First-principles data

Crystal; Theory; Remark; E_ads (vs. isolated atom, negative = bound) [eV]
a single Ru adatom on Cu(111) under 3% of biaxial compression; r2SCAN+rVV10; this method missed its lab check on metal adatoms; -3.452
isolated Mo adatom on Ru(0001) with 25% Si in the top layer; PBEsol; "the same calculation in r2SCAN+rVV10 missed its lab check on metal adatoms; the added element's arrangement is assumed"; -5.781
a single Cr adatom on Mo(110); r2SCAN+rVV10; "this method missed its lab check on metal adatoms; functionals disagree on its spin"; -3.038